DFT results

LDA run on Ti2SiGe in P-6m2, biaxially strained by -0.8% in the (0001) plane finished: mean atomic volume = 16.3 Å3/atom
MACE-MPA-0 (machine-learned potential) run on La2RuInO6 in I4/m finished: mean atomic volume = 13.4 Å3/atom
MACE-MPA-0 (machine-learned potential) run on PtNi3Ge2Si2 in Pm finished: mean atomic volume = 13.7 Å3/atom
PBE run on W2MoGe3Si3 in Cm, biaxially strained by +0.75% in the (001) plane finished: mean atomic volume = 14.7 Å3/atom